Calculated properties

orthorhombic Ca2NiCoN2 (Pmmm); DFT-PBEsol; largest atomic moment 0.80 μB; magnetisation 0.00 T; size of the spin polarisation at Fermi level 0.00 %; lead of parallel spins over the best other order -21 meV per magnetic atom
orthorhombic CuSiO3 (Pmma); r²SCAN+U; largest atomic moment 0.74 μB; magnetisation 0.00 T; lead of parallel spins over the best other order -1.6 meV per magnetic atom
orthorhombic Ni2AlZr2N5 (Amm2); DFT-r2SCAN (remark: the magnetic order is undecided); largest atomic moment 0.12 μB; magnetisation 0.03 T; size of the spin polarisation at Fermi level 70 %
tetragonal FeRhAl2 (P4/mmm); revTPSS (remark: the magnetic order is undecided); largest atomic moment 0.54 μB; magnetisation 0.11 T; size of the spin polarisation at Fermi level 68 %; lead of parallel spins over the best other order 4 meV per magnetic atom
monoclinic Ru2O5 (C2/c); DFT-r2SCAN; largest atomic moment 0.96 μB; magnetisation 0.00 T; size of the spin polarisation at Fermi level 0.00 %; lead of parallel spins over the best other order -105 meV per magnetic atom
monoclinic Sn2VO6 (P21); r²SCAN+U+rVV10; largest atomic moment 0.81 μB; magnetisation 0.00 T; lead of parallel spins over the best other order -2 meV per magnetic atom
monoclinic Ga2RuO5 (P2/m); DFT-r2SCAN; largest atomic moment 0.80 μB; magnetisation 0.00 T; size of the spin polarisation at Fermi level 23 %
orthorhombic Ca2CoFe2N3 (Fddd); DFT-r2SCAN (remark: the magnetic order is undecided); largest atomic moment 2.50 μB; magnetisation 0.21 T; size of the spin polarisation at Fermi level 100 %; lead of parallel spins over the best other order -244 meV per magnetic atom